Computed values

r²SCAN+DMFT at 600 K gives Ca5Ir3O12 (P-62m) (double counting: following, kelvin: 600) a magnetic ions' share of the states at the poorer edge of the gap by DMFT, taken as 0 if there is no gap or a wide band sets it of 0.00 %.
r²SCAN+DMFT at 600 K with a fixed double counting predicts that TiMn2 Laves phase (double counting: fixed, kelvin: 600) has a magnetic ions' share of the states at the poorer edge of the gap by DMFT, taken as 0 if there is no gap or a wide band sets it of 0.00 %.
r²SCAN+DMFT at 600 K with a fixed double counting predicts that Fe5B3 (I4/mcm, no. 140) (double counting: fixed, kelvin: 600) has a magnetic ions' share of the states at the poorer edge of the gap by DMFT, taken as 0 if there is no gap or a wide band sets it of 0.00 %.
r²SCAN+DMFT at 600 K predicts that CaNbO3 (Pnma) (double counting: following, kelvin: 600) has a magnetic ions' share of the states at the poorer edge of the gap by DMFT, taken as 0 if there is no gap or a wide band sets it of 0.00 %.